Within r2SCAN meta-GGA, the (310) facet of sulvanite-type copper tantalum selenide (remark: may be polar) is found to have a specific surface energy of 0.6 J/m^2. Within r2SCAN+rVV10, the (011̄8) facet of Ba₂Mg₂Sb₂Te (space group R3̄m) is found to have a specific surface energy of 0.6 J/m^2. Within r2SCAN meta-GGA, the (101) facet of BaAl₄ (space group I4/mmm) is found to have a specific surface energy of 0.9 J/m^2. Within r2SCAN+rVV10, the (100) facet of SrSnSe₂ (space group Fd3̄m) is found to have a specific surface energy of 0.4 J/m^2. Within r2SCAN meta-GGA, the (111) facet of YCoGe₂ (space group Cmcm) (nonmagnetic calculation) is found to have a specific surface energy of 1.3 J/m^2. The (111) surface of MnAu5In (space group Cm) was studied in r2SCAN meta-GGA, where its specific surface energy equals 0.9 J/m^2. Within r2SCAN meta-GGA, the (001) surface of SrRhGe3 (space group Cmmm) is found to have a specific surface energy of 1.0 J/m^2. Within r2SCAN meta-GGA, the (151) facet of ScNb₂Al₃ (space group Cmmm) is found to have a specific surface energy of 1.8 J/m^2. The (112) facet of Ag₈NbP₇N₁₆ (space group P4̄) was studied in r2SCAN meta-GGA (remark: may be polar), where its specific surface energy equals 1.6 J/m^2. The (101) facet of LiAgRe₂O₈ (space group I4̄) was studied in r2SCAN meta-GGA, where its specific surface energy equals 0.1 J/m^2. The (010) surface of HfTiO4 (space group P2/c) was studied in r2SCAN meta-GGA, where its specific surface energy equals 2.0 J/m^2. Within r2SCAN meta-GGA, the (001) surface of Sr2MgSe2F2 (space group I4/mmm) is found to have a specific surface energy of 0.3 J/m^2. Within r2SCAN+rVV10, the (103) surface of Ge2SeS (space group P21/m) is found to have a specific surface energy of 0.3 J/m^2. The (010) facet of ZrPdAu₂ (space group Pmmn) was studied in r2SCAN meta-GGA, where its specific surface energy equals 1.4 J/m^2. Within r2SCAN meta-GGA, the (112̄0) facet of ScAg₃Hg₂ (space group P6̄2m) is found to have a specific surface energy of 1.0 J/m^2. The (10-14) surface of VMnCo3Si (space group R3m) was studied in r2SCAN meta-GGA, where its specific surface energy equals 2.4 J/m^2. Within r2SCAN meta-GGA, the (021) surface of Ca24Mg7PtO32 (space group C2/m) is found to have a specific surface energy of 1.3 J/m^2. Within r2SCAN meta-GGA, the (0001) facet of nickel metasilicate (NiSiO₃) (space group R3̄) is found to have a specific surface energy of 1.0 J/m^2. Within r2SCAN+rVV10, the (001) facet of Cs₂HfTe₃ (space group Cmcm) is found to have a specific surface energy of 0.3 J/m^2. The (101) surface of Li3Tl2Cd6InTe4Se8 (space group P2) was studied in r2SCAN+rVV10, where its specific surface energy equals 0.4 J/m^2. The (0001) surface of MgNb2O6 (space group P-31m) was studied in r2SCAN meta-GGA, where its specific surface energy equals 0.6 J/m^2. Within r2SCAN meta-GGA, the (001) facet of AgIn₇Ge₇O₂₄(SO₄) (space group P1) (remark: may be polar) is found to have a specific surface energy of 0.8 J/m^2. Within r2SCAN meta-GGA, the (101̄0) facet of HfMnAs₂ (space group P3̄m1) is found to have a specific surface energy of 1.1 J/m^2. Within r2SCAN meta-GGA, the (011̄2) facet of BiSc₂ZrS₂ (space group P3̄m1) is found to have a specific surface energy of 0.5 J/m^2. The (001) surface of Ti7Al13 (space group P4/mmm) was studied in r2SCAN meta-GGA, where its specific surface energy equals 1.6 J/m^2. Within r2SCAN meta-GGA, the (100) facet of NiIrP₆ (space group C2/m) is found to have a specific surface energy of 1.1 J/m^2. The (1̄11) facet of WTe₃O₁₂ (space group P1̄) was studied in r2SCAN meta-GGA, where its specific surface energy equals 1.2 J/m^2. The (011̄1) facet of In₈Te (space group P3̄m1) was studied in r2SCAN+rVV10, where its specific surface energy equals 0.5 J/m^2. The (101̄) facet of HgIn₂Te₂ (space group P2₁/m) was studied in r2SCAN+rVV10 (remark: perhaps lowered by a distortion), where its specific surface energy equals 0.4 J/m^2. The (110) facet of thallium gallium telluride (TlGaTe₂) (space group I4/mcm) was studied in r2SCAN+rVV10, where its specific surface energy equals 0.3 J/m^2. The (202̄1) facet of C14 zirconium dialuminide (space group P6₃/mmc) was studied in r2SCAN meta-GGA, where its specific surface energy equals 1.8 J/m^2. Within r2SCAN+rVV10, the (001) facet of β-vanadium pentoxide is found to have a specific surface energy of 0.2 J/m^2.